Q: What does DFT (r2SCAN) give for PaV3O6 [R3]?
A: The modulus of elasticity in shear is 68 GPa and the Young's modulus E is 180 GPa.

Task: estimate the r²SCAN+U result for V3BO6 [Pnma].
Answer: maximum local magnetic moment 1.51 μB, magnetisation μ_0M 0.72 T and lowest energy among non-FM spin configurations, referenced to FM 2 meV per magnetic atom

Task: estimate the DFT (r2SCAN) result for AgZn2BO4 [I-42m].
Answer: modulus of elasticity in shear 49 GPa and Young's modulus E 133 GPa

Q: What does a study of an altermagnet's splitting in HSE06 (with r²SCAN+U's k-mesh correction) give for MgMoO3 [Pnma] (remark: from a coarse k-mesh)?
A: The HSE06 mean altermagnetic band splitting is 0.008 eV.

Task: estimate the DFT (r2SCAN) result for La12Co6Te [Im-3].
Answer: density 6.61 g/cc, formation energy with respect to competing phases 82 meV/atom, cohesive energy 4.26 eV/atom and DOS at E_F 0.74 per eV per atom

Task: estimate the DFT (r2SCAN) result for rock-salt LuBi [Fm-3m].
Answer: density 10.69 g/cc, formation energy with respect to competing phases -310 meV/atom, cohesive energy 4.22 eV/atom and DOS at E_F 0.11 per eV per atom

Q: What does DFT (r2SCAN) give for Ta6Si5 [Ibam]?
A: The density is 11.97 g/cc, the formation energy with respect to competing phases is 91 meV/atom, the cohesive energy is 6.98 eV/atom and the DOS at E_F is 0.44 per eV per atom.

Task: estimate the a model fitted to full electron-phonon transport (PBEsol, on bands fitted to HSE06's) result for Sr3Si2As4 [C2/c] (carriers: electrons).
Answer: highest direction-averaged electron power factor (PF), modelled by a fit to full matrix elements 6.8 μW/(cm K²)

Task: estimate the DFT-PBEsol result for ZrNb2C2 [R-3m].
Answer: heat of formation -0.70 eV/atom

Task: estimate the r²SCAN+rVV10 result for anti-Ruddlesden-Popper Ca4Sb2O [I4/mmm].
Answer: density 3.95 g/cc, formation energy with respect to competing phases -74 meV/atom and cohesive energy 4.35 eV/atom

Q: What does DFT (r2SCAN) give for UZr3Tc4 [Pmmm]?
A: The net magnetization is 0.00 μB/atom.

Q: What does DFT (r2SCAN) give for YZr4N4 [I4/m]?
A: The density is 6.71 g/cc, the formation energy with respect to competing phases is 37 meV/atom, the cohesive energy is 6.85 eV/atom and the DOS at E_F is 0.33 per eV per atom.

Task: estimate the r²SCAN+rVV10 result for Zn4BeS5 [I-4m2].
Answer: net magnetization 0.00 μB/atom

Task: estimate the rev-vdW-DF2 result for P2Cl4 [P21/c].
Answer: theoretical energy gap 2.06 eV

Q: What does the RPA on formation and cohesion (on r²SCAN's orbitals) give for Mg3ZrCu8 [P3m1]?
A: The RPA atomization energy per atom is 3.15 eV/atom.

Task: estimate the Slack's formula on r²SCAN's elastic constants result for GeSi7 [P-43m].
Answer: lattice thermal conductivity at 300 K from the Slack model 30.0 W/(m·K)

Task: estimate the DFT (r2SCAN) result for Mn2VAl [Fm-3m].
Answer: modulus of elasticity in shear 82 GPa and Young's modulus E 195 GPa

Task: estimate the DFT (r2SCAN) result for Ti2MnRh (211) [Fm-3m] (ISPIN = 1).
Answer: E_vac − E_F 3.66 eV

Q: What does DFT (r2SCAN) give for TiFePt2 [I4/mmm]?
A: The modulus of elasticity in shear is 107 GPa and the Young's modulus E is 277 GPa.

Task: estimate the r²SCAN+rVV10 result for the (201) surface of SiI2Br [Pnma].
Answer: E_surf 0.11 J m-2

Q: What does DFT (r2SCAN) give for Au2RhSn [P4/mmm]?
A: The density is 14.83 g/cc, the cohesive energy is 3.97 eV/atom and the DOS at E_F is 0.563 per eV per atom.

Q: What does DFT (r2SCAN) give for the (10-2) surface of baghdadite (Ca3ZrSi2O9)?
A: The E_surf is 0.91 J m-2.

Task: estimate the DFT (r2SCAN) result for Ruddlesden-Popper SrLa2Al2O7 [I4/mmm] (along: 0 0 1).
Answer: theoretical tensile strength 16.2 GPa and critical tensile strain ε_c at peak stress 13 %

Task: estimate the derived from the RPA on the spins' coupling (on r²SCAN+U's orbitals) result for Li3VF6 [Pna21] (remark: too small to rank the orders).
Answer: RPA energy of the ferromagnetic state relative to the most stable antiparallel order 0.1 meV per magnetic atom